Computed values

Formula  Space group  Method  Magnetic moment per atom [Bohr magnetons per atom]
rhombohedral AuF<sub>6</sub>Sb  No. 148  r²SCAN  0.00